DFT results

compound; symmetry; system; method; ¹⁷O A_iso [MHz]; A_dip(¹⁷O) (A∥ = A_iso + 2A_dip) [MHz]; C_Q(¹⁷O) [MHz]; spin density integrated over the atom's Voronoi cell [electrons]
c-In2O3; -; indium vacancy paired with a zinc dopant on an indium site, charge -1, spin 1/2, on the In site with 6 O at a mean 2.18 Å and the In site with 6 O at a mean 2.19 Å, about C1 symmetry, nucleus: O with 4 In at 2.16 to 2.26 Å, 3.62 Å from the atom with the most spin; PBEsol on HSE06 geometries; -4.81; -3.72; -1.15; 0.021
monoclinic ZrO2; P21/c; Fe on Zr's site, charge -1, spin 5/2, about C1 symmetry, nucleus: O with 1 Fe at 1.96 Å and 2 Zr at 2.03 to 2.14 Å, 1.96 Å from the atom with the most spin; DD-PBE0 on HSE06 geometries; -14.0; -2.79; -1.49; 0.146